Computed values

Q: What does r2SCAN+rVV10 give for the reaction O-Mn(EtCp)* + NH3 → O-Mn(NH2)* + EtCpH (co-reactant's ligand exchange; following O-H* + Mn(EtCp)2 → O-Mn(EtCp)* + EtCpH; the grafted Mn is bonded to one O and one OH of the surface) on silanol-terminated SiO₂(101) in the α-cristobalite structure, α_OH = 4.9 OH/nm² (single silanols only) (1.63 nm² supercell) (remark: this method missed its lab check on barriers; a lower path may exist)?
A: The activation barrier from the adsorbed state is 1.35 eV and the ΔE‡ measured from the infinitely separated reactants is 0.40 eV.

Q: What does RPBE//r2SCAN+rVV10 give for the reaction H* + H* → H2(g) (recombinative desorption) at two neighbouring top atoms (In-H and In-H) on H-covered InN(0001) surface (75% H coverage of the top-layer atoms, lateral cell area 1.30 nm²) (remark: r2SCAN+rVV10 missed its lab check on barriers)?
A: The E_act is 1.12 eV.